First-principles data

Formula & Space group & System & Theory & Remark & Result \\
\hline
uncovered (111) face of CoSi2 with a terminal silicon–cobalt–silicon trilayer & - & Cl atom (bonded to Si and Co of the surface) of reacted GaCl3 (split into Cl2Ga (on Co and Si) and Cl (on Co and Si)), θ = 0.91 nm⁻² & RPBE ΔSCF on r2SCAN+rVV10 geometries & its lab check passed, but had no case like this; other products may be lower & core-level Cl 2p3/2 binding energy (from the Fermi level, calibrated to one measured line) 198.81 eV \\
H-capped Si(110) with H bonded 1:1 to the top-layer Si atoms & - & O atom (bonded to 2 Si of the surface) of reacted N2O (split into N2 (with no bond to the surface) and O (on Si)), θ = 0.80 nm⁻² & r2SCAN ΔSCF on r2SCAN+rVV10 geometries & other products may be lower & core-level O 1s binding energy (from the vacuum level of the adsorbate-free surface, calibrated to one measured line) 535.96 eV \\
GaN & - & Mn substituting for Ga complexed with Ca substituting for Ga, spin magnetic moments of 3 and 4 μB in charge states 0 and -1, respectively & DD-r2SCAN & such values missed their lab check & vertical emission energy if radiative (electron capture at charge 0) 1.48 eV; vertical photoionization energy (electron release from charge -1) 2.80 eV; vertical emission energy if radiative (hole capture at charge -1) 0.89 eV; vertical photoionization energy (hole release from charge 0) 2.21 eV \\
SiO2(0001) (α-quartz, 9.7 geminal SiOH/nm²) & - & etch step (*O)2SiF(OH) + HF(g) + NH3(g) → (*O)2SiF2 + H2O(g) + NH3(g) (HF replacing OH, with NH3 as the proton's relay), 1.44 nm² surface cell & HSE06-D3(BJ)//r2SCAN+rVV10 with a CCSD(T) cluster correction & r2SCAN+rVV10 missed its lab check on barriers; a higher saddle may lie on the way; a proton is already shared or passed in the adsorbed state; the saddle covers only a later part of the step; the saddle may be that of another motion & activation barrier (from the adsorbed state) 0.68 eV; overall barrier (largest rise from any state to a later one, desorption included) 1.23 eV \\
theta-Al2O3 & - & H at an interstitial site complexed with Mg substituting for Al, charge +1, spin 1/2, on the Al site with 6 O at a mean 1.93 Å, about C1 symmetry, nucleus: Al with 6 O at 1.87 to 1.98 Å, 1.98 Å from the atom with the most spin & r2SCAN on HSE06 geometries & HSE06, which gave the structure, may spread the hole too far; the isotropic part lacks core polarization & isotropic ²⁷Al hyperfine coupling a -13.4 MHz; axial ²⁷Al hyperfine coupling b (A∥ = a + 2b) 0.62 MHz \\
monoclinic ZrO2 & P21/c & Sc substituting for Zr complexed with Cl substituting for O, charge -1, spin 1/2, on the O site with 3 Zr at a mean 2.09 Å, about C1 symmetry, nucleus: O with 4 Zr at 2.11 to 2.30 Å, 2.11 Å from the atom with the most spin & HSE06 & - & isotropic ¹⁷O hyperfine coupling a 1.52 MHz; axial ¹⁷O hyperfine coupling b (A∥ = a + 2b) -6.61 MHz; quadrupole coupling eQVzz/h of ¹⁷O -0.39 MHz; field-gradient asymmetry η 0.36; net spin on the atom (in its Voronoi cell) 0.072 electrons; net p spin on the atom (in its PAW sphere) 0.015 electrons \\
Cu(hfac)(cod) adsorbed on Al/Cu-terminated θ-CuAl2(101) & - & cod: 1,5-cyclooctadiene, hfac: hexafluoroacetylacetonate & optB88-vdW//rev-vdW-DF2 & the same calculation in rev-vdW-DF2 missed its lab check on binding energies & harmonic free energy of adsorption at 10 Pa (200 °C) -1.20 eV; harmonic free energy of adsorption at 10 Pa (300 °C) -0.89 eV; harmonic free energy of adsorption at 10 Pa (400 °C) -0.58 eV \\
amorphous Ga2O3 & - & Ga atom (with a share of the trapped electrons; neighbours O at 1.89, 1.92 and 2.08 Å; nearest metal Ga at 2.54 Å; 1.28 Å from the defect) at an O vacancy with one H 2.9 Å away (charge -1; as H on metal; the missing O was bonded to 3 Ga; the metals nearest to the vacant site are Ga at 1.3 Å, Ga at 1.6 Å, Ga at 2.6 Å, Ga at 3.5 Å and Ga at 3.5 Å) & LAK on r2SCAN geometries & such values missed their lab check; a learned potential made the glass; metals trap two of the electrons & quadrupole coupling C_Q of ⁷¹Ga -34.7 MHz; field-gradient asymmetry η 0.73 \\
TiBr4 adsorbed on the C2H5-precovered Al-terminated Al3Ti(110) surface (5.7 C2H5/nm²) & - & surface cell area 1.4 nm² & optB88-vdW//rev-vdW-DF2 & the same calculation in rev-vdW-DF2 missed its lab check on clean surfaces; the program warned about an electronic state; it binds differently on the clean surface & change in adsorption energy from the clean surface (positive if weaker) 1.76 eV \\
trigonal Ta2C & P-3m1 & Cl at a vacancy trap on the Ta sublattice, Cl neighboring 3 Ta and 3 C, vacancy creation included, reference states: Cl2(g) for added Cl, elemental tantalum for removed Ta & RPBE on rescaled r2SCAN geometries & not checked against measurements & solution energy (without zero-point energy) 4.23 eV; solution energy (with zero-point energy from r2SCAN) 4.27 eV \\
m-HfO2 & - & Nb substituting for Hf complexed with C substituting for O, charge -1, on the O site with 4 Hf at 2.14 to 2.25 Å, atom: Hf with 6 O at 2.05 to 2.27 Å and 1 C at 2.20 Å, 2.2 Å from the defect & PBEsol ΔSCF on r2SCAN geometries & such values missed their lab check, which had only other elements; the frozen core may make Hf's shifts 10 to 20% too large & core-level Hf 4f binding-energy shift (relative to the perfect crystal) -0.80 eV \\
bare Ir(111) & - & Cl atom (in Cl4W; bonded to W) of the adsorbed product of the step WCl5 → WCl4* + Cl*, coverage 0.98 per nm² & r2SCAN ΔSCF on r2SCAN+rVV10 geometries & its lab check passed, but had no case like this; the product may have lower forms & core-level Cl 2p3/2 binding energy (from the Fermi level, calibrated to one measured line) 198.09 eV \\
SiH3CH3 adsorbed on the Ru/Si-terminated (110) facet of RuSi with CsCl-type structure at an O precoverage of 13.4 per nm² & - & surface cell area 0.97 nm² & rev-vdW-DF2 & the surface itself rearranges; the layer rearranges into a lower form than its reference; it may split as it lands; may include a further rebuilding of the surface & net Bader charge on the adsorbate 0.01 e; work function change on adsorption 0.04 eV; highest harmonic wavenumber of the adsorbate 3030 cm-1 \\
SiH3SiH2SiH2 adsorbed on Si-terminated Mo3Si(110) precovered with 7.4 Br per nm² & - & 1.35 nm² cell & rev-vdW-DF2 & this method missed its lab check on clean surfaces; an adsorbate has partly split & change in adsorption energy from the clean surface (positive if weaker) 2.12 eV \\
ZrSi2 & Cmcm & free-standing 3.96 nm thick (010) film, 26 atomic layers, both faces Si-terminated and cut 2.14 Å above the next Zr layer, 300 K, current along [100] & PBEsol on rescaled r2SCAN geometries & not checked against measurements & ballistic conductance per width 16.9 G₀/nm; ballistic conductance per cross-sectional area 0.333 ×10¹⁵ S/m²; ratio to the bulk's ballistic conductance per area 0.979; ratio to the bulk's conductivity (at the same constant relaxation time) 0.799 \\
orthorhombic P & Cmce & black-phosphorus type, lattice parameters a < c < b, tensile strain along [001] with other stresses relaxed & r2SCAN+rVV10 & - & transverse strain (along [100], at 1% tensile strain) -0.2 %; transverse strain (along [100], at 2.5% tensile strain) -0.4 %; transverse strain (along [100], at 5% tensile strain) -0.8 %; transverse strain (along [100], at 7.5% tensile strain) -1.1 %; transverse strain (along [100], at 10% tensile strain) -1.3 %; transverse strain (along [100], at 12.5% tensile strain) -1.6 % \\